Simulation summary

1. MgZrSb2 (No. 164), (10-10) surface plane, film 7.1 angstroms in thickness: PBEsol γ_surf 0.89 J/m^2
2. MgVSiO5 (No. 9), neutral missing vanadium atom, 32-atom supercell, referenced to the pure elements: HSE06 (remark: doubtful: it includes the strain energy of another functional's geometry) formation energy E_f 11.21 eV